Relaxed structures from a DFT study of Zr substituting for Hf at the (-111) twin boundary in monoclinic HfO2

They can include metastable forms and reference structures, such as a clean host or a free molecule. Learned potentials proposed many of the starting structures, and made any amorphous part.

A periodic cell (Hf119O240Zr), relaxed in r2SCAN:
360
Lattice="10.2331 -6.5272 0 9.9524 6.5272 0 3.0351 1.2752 31.4417" pbc="T T T"
O 1.624 0.7 0.034
O 8.353 0.7 0.033
O 15.081 0.7 0.034
O 9.993 -2.74 0.26
O 6.49 3.788 0.26
O 13.217 3.787 0.26
Hf 9.922 -4.949 0.517
O 6.243 -0.583 0.46
O 12.973 -0.583 0.461
Hf 6.418 1.578 0.516
Hf 13.147 1.578 0.517
O 9.467 5.944 0.461
Hf 8.252 -1.39 0.727
Hf 14.98 -1.39 0.728
Hf 11.475 5.137 0.728
Hf 5.04 -2.079 1.13
Hf 11.769 -2.079 1.129
Hf 8.263 4.45 1.132
O 6.961 -2.948 1.226
O 13.69 -2.948 1.227
Hf 3.24 1.536 1.241
Hf 9.968 1.537 1.241
Hf 16.697 1.536 1.242
O 10.184 3.579 1.227
O 3.452 -0.625 1.575
O 10.182 -0.624 1.574
O 16.909 -0.624 1.576
O 11.488 -4.098 1.825
O 7.983 2.43 1.826
O 14.712 2.43 1.826
O 8.707 -4.911 2.142
O 5.203 1.615 2.141
O 11.931 1.617 2.142
O 7.976 -0.939 2.785
O 14.705 -0.939 2.787
O 11.199 5.587 2.787
O 5.197 -1.773 3.17
O 11.926 -1.773 3.169
O 8.421 4.755 3.172
O 3.004 1.327 3.412
O 9.732 1.327 3.412
O 16.461 1.327 3.413
Hf 3.183 -0.86 3.699
Hf 9.914 -0.86 3.698
Hf 16.642 -0.859 3.701
O 9.755 -2.9 3.819
O 6.25 3.627 3.818
O 12.979 3.628 3.821
Hf 11.704 -3.817 3.971
Hf 8.2 2.709 3.972
Hf 14.928 2.71 3.973
Hf 8.461 -4.459 4.143
Hf 4.957 2.068 4.14
Hf 11.686 2.068 4.141
O 10.408 -5.345 4.315
O 6.904 1.181 4.316
O 13.633 1.182 4.316
Hf 6.718 -0.853 4.395
Hf 13.447 -0.851 4.396
Hf 9.94 5.677 4.399
O 6.948 -3.043 4.709
O 13.676 -3.043 4.707
O 10.172 3.484 4.708
O 4.725 0.042 4.906
O 11.455 0.042 4.904
O 18.182 0.043 4.909
O 8.641 -0.75 5.289
O 15.37 -0.75 5.293
O 11.864 5.779 5.292
O 11.497 -3.362 5.961
O 7.991 3.168 5.961
O 14.722 3.166 5.964
O 8.692 -4.181 6.332
O 5.189 2.344 6.329
O 11.919 2.345 6.33
O 6.469 -1.077 6.545
O 13.198 -1.076 6.546
O 9.692 5.452 6.548
Hf 6.706 -3.27 6.859
Hf 13.437 -3.269 6.853
Hf 9.931 3.258 6.854
O 3.013 1.223 6.972
O 9.741 1.223 6.964
O 16.469 1.222 6.97
Hf 4.96 0.33 7.098
Hf 11.691 0.332 7.102
Hf 18.414 0.333 7.111
Hf 1.714 -0.331 7.296
Hf 8.444 -0.33 7.291
Hf 15.172 -0.332 7.298
O 3.662 -1.222 7.423
O 10.391 -1.221 7.422
O 17.12 -1.223 7.429
Hf 10.2 -3.255 7.542
Hf 6.696 3.269 7.543
Hf 13.427 3.27 7.545
O 6.935 1.077 7.849
O 10.436 -5.45 7.853
O 13.668 1.078 7.854
O 8.215 -2.343 8.066
O 14.944 -2.347 8.065
O 11.439 4.182 8.066
O 12.141 -3.161 8.432
O 8.636 3.359 8.435
O 15.365 3.361 8.442
O 4.767 0.746 9.103
O 11.492 0.752 9.096
O 18.209 0.755 9.112
O 1.951 -0.043 9.487
O 8.678 -0.044 9.482
O 15.411 -0.046 9.492
O 9.962 -3.481 9.687
O 6.458 3.046 9.691
O 13.181 3.043 9.689
Hf 6.688 0.843 9.998
Hf 13.429 0.861 10.008
Hf 20.134 0.853 9.997
O 6.5 -1.186 10.094
O 13.235 -1.178 10.089
O 9.722 5.348 10.075
Hf 8.446 -2.066 10.257
Hf 15.179 -2.069 10.259
Hf 11.67 4.459 10.253
Hf 11.937 -2.705 10.422
Hf 8.427 3.822 10.425
Hf 15.155 3.795 10.443
O 13.884 -3.632 10.571
O 10.374 2.903 10.576
O 17.114 2.903 10.585
Hf 3.495 0.856 10.69
Hf 10.22 0.86 10.684
Hf 16.925 0.87 10.72
O 10.402 -1.327 10.986
O 17.131 -1.318 10.994
O 13.628 5.198 10.983
O 11.713 -4.755 11.217
O 8.206 1.77 11.223
O 14.934 1.776 11.234
O 5.435 0.938 11.613
O 12.138 0.941 11.586
O 18.883 0.942 11.612
O 11.424 4.92 12.25
O 14.945 -1.653 12.261
O 8.208 -1.59 12.254
O 12.16 -2.426 12.567
O 8.65 4.099 12.567
O 15.368 4.096 12.591
O 3.226 0.623 12.814
O 9.952 0.622 12.819
O 16.676 0.631 12.85
O 13.152 2.953 13.144
Hf 13.389 4.987 13.147
Hf 11.881 -4.454 13.249
O 9.966 -3.573 13.169
Hf 10.166 -1.536 13.159
Hf 16.902 -1.525 13.16
O 6.461 2.952 13.183
Hf 8.37 2.074 13.257
Hf 15.092 2.105 13.391
Hf 11.883 1.381 13.634
Zr 5.152 1.404 13.681
Hf 18.627 1.395 13.652
O 13.843 0.537 13.821
Hf 6.987 -1.584 13.872
Hf 13.714 -1.565 13.872
O 20.638 0.586 13.931
Hf 10.216 4.948 13.875
O 7.176 0.588 13.978
O 10.134 2.742 14.139
O 16.984 2.782 14.077
O 13.629 -3.793 14.163
O 5.05 -0.732 14.4
O 11.762 -0.712 14.373
O 18.529 -0.698 14.363
O 8.884 -1.346 14.744
O 15.626 -1.297 14.726
O 12.129 5.211 14.717
O 12.036 2.204 15.508
O 18.794 2.208 15.537
O 5.321 2.26 15.546
O 14.83 2.773 15.461
O 11.572 -3.252 15.8
O 8.075 3.281 15.775
O 6.851 -1.947 16.074
O 13.678 -1.917 16.07
O 10.186 4.588 16.073
O 3.519 0.405 16.189
O 10.236 0.351 16.212
O 16.99 0.351 16.2
Hf 10.105 2.435 16.348
Hf 16.858 2.403 16.315
Hf 13.591 -4.051 16.368
Hf 11.71 -1.135 16.521
Hf 18.467 -1.129 16.524
Hf 5.026 -0.971 16.565
Hf 8.421 -0.544 16.726
Hf 15.155 -0.527 16.737
Hf 11.655 5.982 16.716
O 13.167 0.322 16.931
O 19.912 0.315 16.926
Hf 10.144 -4.14 17.03
O 6.43 0.374 16.995
Hf 6.647 2.449 17.026
Hf 13.385 2.357 16.965
O 13.165 4.556 17.238
O 9.847 -1.948 17.322
O 16.594 -1.934 17.327
O 8.55 1.509 17.542
O 12.06 -5.025 17.556
O 15.306 1.523 17.584
O 11.35 2.53 17.93
O 18.064 2.522 17.95
O 4.599 2.564 17.961
O 12.065 -1.7 18.495
O 8.565 4.833 18.497
O 15.303 4.832 18.492
O 11.387 5.652 18.841
O 8.131 -0.842 18.869
O 14.863 -0.838 18.876
O 10.339 -3.929 19.183
O 6.832 2.608 19.18
O 13.558 2.598 19.152
Hf 13.348 4.763 19.423
Hf 10.109 -1.738 19.452
Hf 16.839 -1.731 19.461
O 3.599 0.302 19.475
O 10.315 0.309 19.496
O 17.047 0.309 19.517
Hf 11.863 -5.35 19.686
Hf 8.346 1.186 19.688
Hf 15.075 1.194 19.694
Hf 4.856 1.868 19.886
Hf 11.589 1.867 19.873
Hf 18.315 1.867 19.885
O 13.126 -3.799 20.095
Hf 6.619 -1.756 20.107
Hf 13.343 -1.757 20.103
O 9.629 2.732 20.075
O 16.356 2.736 20.103
Hf 9.848 4.766 20.098
O 6.377 0.429 20.419
O 13.106 0.43 20.419
O 19.846 0.417 20.407
O 11.826 3.883 20.647
O 8.597 -2.637 20.655
O 15.321 -2.637 20.657
O 11.406 -1.809 21.015
O 7.909 4.71 21.015
O 14.623 4.712 21.004
O 8.564 0.702 21.673
O 15.292 0.696 21.682
O 11.794 7.218 21.672
O 11.36 1.56 22.049
O 4.631 1.561 22.051
O 18.095 1.557 22.053
O 6.85 -1.544 22.265
O 13.579 -1.544 22.267
O 10.081 4.98 22.262
O 10.318 -3.843 22.649
Hf 6.617 0.646 22.57
Hf 13.345 0.643 22.57
Hf 20.078 0.64 22.566
O 13.541 2.685 22.648
O 6.81 2.687 22.652
Hf 8.361 -2.951 22.837
Hf 15.088 -2.948 22.838
Hf 11.587 3.575 22.833
Hf 11.613 -2.299 23.002
Hf 8.111 4.228 23.003
Hf 14.836 4.229 22.998
O 9.656 -1.407 23.182
O 16.387 -1.406 23.185
O 12.883 5.119 23.184
Hf 3.125 0.635 23.265
Hf 9.853 0.636 23.264
Hf 16.581 0.636 23.266
O 13.121 -3.704 23.569
O 9.617 2.823 23.568
O 16.346 2.824 23.567
O 5.107 -0.279 23.78
O 11.835 -0.28 23.782
O 18.568 -0.282 23.78
O 7.906 0.58 24.155
O 14.633 0.581 24.159
O 21.363 0.578 24.154
O 15.295 -3.432 24.824
O 11.791 3.093 24.821
O 18.52 3.095 24.823
O 11.376 -2.607 25.181
O 7.872 3.92 25.182
O 14.601 3.92 25.179
O 3.361 0.854 25.415
O 10.089 0.854 25.414
O 16.819 0.854 25.415
Hf 13.356 -3.49 25.735
O 6.842 -1.452 25.745
O 13.571 -1.452 25.746
Hf 9.852 3.037 25.734
Hf 16.58 3.037 25.734
O 10.067 5.075 25.746
Hf 11.611 -0.586 25.953
Hf 18.34 -0.587 25.952
Hf 14.835 5.94 25.952
Hf 8.12 0.095 26.143
Hf 14.849 0.095 26.144
Hf 11.344 6.622 26.143
O 6.151 0.974 26.33
O 12.879 0.973 26.332
O 19.608 0.973 26.33
Hf 9.861 -3.506 26.391
Hf 6.357 3.022 26.392
Hf 13.085 3.021 26.389
O 9.636 -1.318 26.662
O 16.365 -1.319 26.662
O 12.86 5.208 26.661
O 11.834 -4.401 26.965
O 8.33 2.125 26.965
O 15.058 2.126 26.964
O 14.629 -3.551 27.344
O 11.125 2.976 27.342
O 17.853 2.976 27.343
O 11.859 -1.257 27.887
O 18.587 -1.256 27.887
O 15.083 5.271 27.886
O 7.908 -0.223 28.281
O 14.637 -0.223 28.282
O 11.132 6.304 28.281
O 10.101 -3.298 28.523
O 6.596 3.229 28.524
O 13.326 3.229 28.522
Hf 9.821 -1.113 28.823
Hf 16.55 -1.113 28.824
Hf 13.046 5.414 28.823
O 3.299 0.955 28.91
O 10.028 0.955 28.909
O 16.756 0.955 28.909
Hf 8.037 1.817 29.107
Hf 14.766 1.817 29.107
Hf 21.494 1.817 29.107
Hf 4.736 2.407 29.319
Hf 11.464 2.407 29.317
Hf 18.193 2.407 29.318
Hf 13.087 -1.157 29.484
Hf 9.583 5.37 29.484
Hf 16.311 5.37 29.484
O 6.207 0.916 29.636
O 12.935 0.916 29.637
O 19.664 0.916 29.636
O 13.014 -3.315 29.769
O 9.509 3.211 29.769
O 16.238 3.212 29.769
O 8.384 -1.961 30.082
O 15.113 -1.961 30.083
O 11.608 4.564 30.079
O 11.139 -0.955 30.309
O 17.868 -0.954 30.309
O 14.363 5.572 30.309
O 7.544 2.601 31.116
O 14.273 2.601 31.116
O 21.001 2.601 31.116

A periodic cell (Hf119O240Zr), relaxed in r2SCAN:
360
Lattice="10.2331 -6.5272 0 9.9524 6.5272 0 3.0351 1.2752 31.4417" pbc="T T T"
O 10.042 -2.853 0.215
O 6.536 3.673 0.216
O 13.264 3.673 0.216
O 6.292 -0.697 0.418
O 13.019 -0.697 0.418
O 9.515 5.83 0.416
Hf 9.97 -5.063 0.472
Hf 6.465 1.464 0.473
Hf 13.193 1.464 0.473
Hf 8.299 -1.504 0.684
Hf 15.027 -1.504 0.684
Hf 11.523 5.023 0.683
Hf 5.087 -2.193 1.085
Hf 11.815 -2.192 1.088
Hf 8.311 4.335 1.087
O 7.009 -3.062 1.183
O 13.736 -3.062 1.183
Hf 3.287 1.422 1.197
Hf 10.015 1.422 1.198
Hf 16.744 1.422 1.197
O 10.232 3.465 1.183
O 3.5 -0.738 1.53
O 10.228 -0.738 1.532
O 16.956 -0.739 1.531
O 11.535 -4.211 1.782
O 8.031 2.316 1.782
O 14.759 2.316 1.781
O 8.754 -5.026 2.097
O 5.25 1.503 2.098
O 11.978 1.503 2.098
O 8.024 -1.052 2.743
O 14.751 -1.054 2.743
O 11.248 5.474 2.741
O 5.245 -1.887 3.125
O 11.973 -1.886 3.128
O 8.469 4.641 3.126
O 3.051 1.213 3.368
O 9.78 1.213 3.369
O 16.508 1.213 3.368
Hf 3.233 -0.974 3.654
Hf 9.961 -0.973 3.658
Hf 16.687 -0.973 3.655
O 9.802 -3.013 3.774
O 6.298 3.514 3.777
O 13.026 3.514 3.775
Hf 11.752 -3.931 3.928
Hf 8.248 2.597 3.929
Hf 14.975 2.596 3.927
Hf 8.509 -4.572 4.096
Hf 5.005 1.955 4.098
Hf 11.732 1.954 4.1
O 10.456 -5.46 4.272
O 6.952 1.068 4.273
O 13.679 1.068 4.271
Hf 6.766 -0.965 4.352
Hf 13.492 -0.964 4.355
Hf 9.99 5.561 4.351
O 6.995 -3.156 4.663
O 13.724 -3.156 4.664
O 10.219 3.371 4.665
O 4.774 -0.071 4.86
O 11.501 -0.071 4.865
O 18.229 -0.071 4.862
O 8.689 -0.864 5.249
O 15.416 -0.861 5.248
O 11.912 5.663 5.245
O 11.544 -3.472 5.917
O 8.04 3.054 5.92
O 14.768 3.053 5.917
O 8.741 -4.296 6.285
O 5.238 2.232 6.287
O 11.964 2.233 6.288
O 6.517 -1.189 6.502
O 13.245 -1.188 6.504
O 9.741 5.337 6.501
Hf 6.756 -3.382 6.809
Hf 13.484 -3.382 6.81
Hf 9.978 3.145 6.815
O 3.06 1.11 6.92
O 9.788 1.109 6.925
O 16.517 1.11 6.928
Hf 5.01 0.219 7.059
Hf 11.733 0.22 7.068
Hf 18.465 0.217 7.056
Hf 11.715 6.085 7.248
Hf 8.491 -0.444 7.254
Hf 15.218 -0.443 7.252
O 3.71 -1.334 7.38
O 10.439 -1.336 7.386
O 17.167 -1.334 7.381
Hf 10.248 -3.371 7.499
Hf 6.746 3.157 7.501
Hf 13.472 3.159 7.498
O 10.486 -5.563 7.805
O 6.987 0.965 7.809
O 13.708 0.965 7.808
O 8.263 -2.459 8.021
O 14.992 -2.457 8.022
O 11.487 4.071 8.022
O 12.189 -3.282 8.39
O 8.684 3.248 8.398
O 15.412 3.252 8.389
O 4.811 0.642 9.053
O 11.529 0.644 9.069
O 18.271 0.635 9.06
O 1.997 -0.156 9.439
O 8.73 -0.156 9.448
O 15.455 -0.154 9.444
O 10.01 -3.593 9.646
O 6.501 2.931 9.645
O 13.234 2.933 9.643
O 6.553 -1.29 10.042
O 13.274 -1.291 10.029
Hf 6.748 0.748 9.965
Hf 13.454 0.742 9.954
Hf 20.192 0.732 9.956
O 9.771 5.23 10.049
Hf 8.498 -2.18 10.213
Hf 15.223 -2.18 10.208
Hf 11.718 4.349 10.211
Hf 11.979 -2.817 10.379
Hf 8.474 3.684 10.399
Hf 15.208 3.709 10.378
O 13.927 -3.736 10.534
O 10.433 2.791 10.541
O 17.156 2.785 10.527
Hf 3.539 0.748 10.64
Hf 16.997 0.746 10.649
Hf 10.245 0.758 10.677
O 10.451 -1.431 10.948
O 17.18 -1.44 10.938
O 13.675 5.088 10.941
O 11.758 -4.868 11.178
O 8.253 1.665 11.194
O 14.985 1.661 11.177
O 5.459 0.826 11.544
O 12.202 0.828 11.568
O 18.94 0.83 11.572
O 8.263 -1.752 12.213
O 14.976 -1.713 12.203
O 11.48 4.826 12.208
O 12.2 -2.54 12.524
O 8.687 3.985 12.546
O 15.433 3.989 12.524
O 3.271 0.513 12.774
O 9.996 0.519 12.806
O 16.736 0.516 12.772
O 10.003 -3.687 13.136
Hf 10.22 -1.638 13.114
Hf 16.942 -1.647 13.101
O 6.472 2.843 13.098
O 13.238 2.843 13.123
Hf 13.44 4.881 13.112
Hf 11.922 -4.561 13.213
Hf 15.157 1.964 13.212
Hf 8.41 1.996 13.344
Hf 5.203 1.272 13.59
Hf 11.946 1.283 13.607
Hf 18.662 1.289 13.624
Hf 7.036 -1.677 13.825
Hf 13.769 -1.69 13.829
O 7.168 0.432 13.792
Hf 10.259 4.837 13.823
O 13.958 0.474 13.888
O 20.672 0.483 13.921
O 10.299 2.669 14.035
O 13.688 -3.897 14.092
O 16.925 2.622 14.103
O 5.084 -0.823 14.326
O 11.848 -0.81 14.318
O 18.558 -0.815 14.328
O 8.946 -1.415 14.681
O 15.68 -1.437 14.672
O 12.159 5.08 14.692
O 8.145 2.707 15.43
O 5.355 2.092 15.465
O 12.112 2.096 15.491
O 18.826 2.115 15.499
O 11.624 -3.366 15.722
O 14.847 3.147 15.734
O 13.733 -2.053 16.027
O 6.996 -2.035 16.024
O 10.142 4.469 16.021
O 17.004 0.284 16.132
O 3.56 0.237 16.17
O 10.306 0.239 16.154
Hf 13.657 -4.207 16.302
Hf 10.176 2.294 16.272
Hf 16.867 2.355 16.314
Hf 5.033 -1.25 16.473
Hf 11.781 -1.244 16.476
Zr 18.521 -1.097 16.516
Hf 15.198 -0.661 16.674
Hf 8.473 -0.643 16.69
Hf 11.696 5.867 16.681
O 6.485 0.207 16.884
O 13.225 0.202 16.884
Hf 6.702 2.246 16.923
Hf 10.197 -4.199 16.975
O 19.94 0.249 16.958
Hf 13.418 2.272 16.981
O 16.696 -2.087 17.208
O 9.911 -2.053 17.278
O 13.124 4.46 17.271
O 12.102 -5.133 17.495
O 8.621 1.408 17.535
O 15.331 1.389 17.512
O 4.666 2.413 17.887
O 11.383 2.411 17.904
O 18.103 2.443 17.911
O 15.337 4.71 18.447
O 12.115 -1.812 18.45
O 8.62 4.699 18.451
O 8.181 -0.955 18.829
O 14.932 -0.986 18.803
O 11.405 5.566 18.824
O 10.382 -4.037 19.133
O 6.875 2.48 19.11
O 13.609 2.482 19.136
Hf 16.895 -1.881 19.384
Hf 10.157 -1.849 19.414
O 17.103 0.183 19.426
Hf 13.381 4.671 19.405
O 3.633 0.191 19.45
O 10.365 0.192 19.468
Hf 11.897 -5.458 19.641
Hf 8.393 1.077 19.648
Hf 15.131 1.062 19.641
Hf 4.906 1.749 19.828
Hf 11.633 1.75 19.839
Hf 18.36 1.751 19.838
O 13.179 -3.913 20.03
O 16.398 2.611 20.048
Hf 6.662 -1.874 20.057
Hf 13.396 -1.877 20.053
O 9.675 2.617 20.059
Hf 9.891 4.652 20.063
O 6.424 0.312 20.373
O 13.162 0.302 20.364
O 19.881 0.31 20.372
O 8.64 -2.754 20.61
O 15.375 -2.761 20.603
O 11.868 3.773 20.61
O 11.458 -1.934 20.969
O 7.942 4.596 20.962
O 14.677 4.6 20.968
O 8.609 0.58 21.636
O 15.345 0.574 21.627
O 11.834 7.113 21.627
O 4.678 1.443 22.004
O 11.413 1.44 22.008
O 18.136 1.444 22.005
O 6.897 -1.661 22.221
O 13.631 -1.664 22.217
O 10.121 4.866 22.221
Hf 6.663 0.526 22.525
Hf 13.396 0.523 22.521
Hf 20.121 0.529 22.524
O 10.361 -3.957 22.607
O 6.859 2.568 22.604
O 13.589 2.567 22.604
Hf 15.137 -3.068 22.789
Hf 11.632 3.459 22.792
Hf 18.359 3.462 22.792
Hf 11.661 -2.415 22.958
Hf 8.154 4.113 22.954
Hf 14.884 4.112 22.957
O 9.705 -1.523 23.139
O 16.434 -1.524 23.139
O 12.927 5.004 23.136
Hf 3.17 0.52 23.218
Hf 9.899 0.519 23.22
Hf 16.628 0.518 23.22
O 13.168 -3.82 23.523
O 9.664 2.707 23.523
O 16.392 2.707 23.524
O 5.153 -0.396 23.736
O 11.886 -0.398 23.735
O 18.611 -0.395 23.735
O 7.951 0.464 24.113
O 14.681 0.462 24.109
O 21.409 0.463 24.109
O 15.342 -3.549 24.777
O 11.838 2.98 24.778
O 18.565 2.98 24.779
O 11.424 -2.723 25.137
O 7.919 3.804 25.134
O 14.647 3.804 25.136
O 3.407 0.738 25.369
O 10.137 0.738 25.37
O 16.865 0.738 25.37
Hf 13.404 -3.606 25.69
O 6.889 -1.568 25.702
O 13.618 -1.568 25.702
Hf 9.899 2.921 25.689
Hf 16.627 2.922 25.69
O 10.113 4.959 25.701
Hf 11.659 -0.702 25.907
Hf 18.387 -0.702 25.907
Hf 14.882 5.825 25.908
Hf 8.167 -0.02 26.1
Hf 14.896 -0.02 26.099
Hf 11.391 6.507 26.098
Hf 9.908 -3.621 26.347
O 6.197 0.858 26.287
O 12.927 0.858 26.284
O 19.654 0.858 26.285
Hf 6.403 2.906 26.345
Hf 13.132 2.906 26.347
O 9.683 -1.434 26.618
O 16.412 -1.435 26.617
O 12.907 5.093 26.617
O 11.881 -4.517 26.92
O 8.377 2.01 26.92
O 15.105 2.01 26.92
O 14.676 -3.667 27.298
O 11.172 2.86 27.298
O 17.9 2.861 27.299
O 11.906 -1.371 27.843
O 18.634 -1.371 27.842
O 15.13 5.155 27.843
O 7.955 -0.338 28.238
O 14.684 -0.338 28.237
O 11.179 6.189 28.237
O 10.148 -3.413 28.479
O 6.644 3.114 28.478
O 13.372 3.114 28.479
Hf 9.869 -1.228 28.78
Hf 16.597 -1.228 28.779
Hf 13.092 5.299 28.779
O 3.346 0.84 28.865
O 10.075 0.84 28.866
O 16.803 0.84 28.866
Hf 8.084 1.702 29.063
Hf 14.813 1.702 29.063
Hf 21.541 1.702 29.063
Hf 4.783 2.293 29.273
Hf 11.511 2.293 29.274
Hf 18.24 2.293 29.274
Hf 13.135 -1.272 29.44
Hf 9.63 5.255 29.44
Hf 16.358 5.255 29.44
O 6.254 0.801 29.593
O 12.983 0.801 29.592
O 19.711 0.801 29.592
O 13.061 -3.43 29.724
O 9.556 3.097 29.725
O 16.285 3.097 29.725
O 8.432 -2.076 30.038
O 15.16 -2.078 30.035
O 11.655 4.45 30.036
O 11.187 -1.069 30.265
O 17.915 -1.069 30.265
O 14.41 5.458 30.265
O 7.592 2.487 31.072
O 14.32 2.486 31.072
O 21.048 2.487 31.072
O 4.706 1.861 31.431
O 11.435 1.861 31.431
O 18.163 1.861 31.431
